First-principles data

Within GGA-PBEsol, Ga4S4TeSe in Imm2 is found to have a θD from elastic constants of 247.2 K. Within GGA-PBEsol, Mg2Zn6Zr in P6/mmm is found to have an average volume per atom of 16 A^3/atom.